Computed values

ZnBeTe₂ (R3m), temperature: 300
functional: HSE06
lattice thermal conductivity along c at 300 K by the Boltzmann equation in HSE06: 19.57 W/(m K)
rise in the lattice thermal conductivity in HSE06 at 300 K with one isotope of each element: 7.6 %

Zn2Be11S12 (C2), temperature: 300
functional: HSE06
lattice thermal conductivity along c at 300 K by the Boltzmann equation in HSE06: 4.90 W/(m K)